crystal  space group  functional  C13 [GPa]  C33 [GPa]  C44 [GPa]  direction-averaged Drude plasma frequency [eV]  free-carrier plasma energy in the ab plane [eV]  unscreened plasma frequency along c [eV]
Mg2HfIn intermetallic  P4/mmm, no. 123  GGA-PBEsol  41.84  117.6  57.60  4.247  4.285  4.169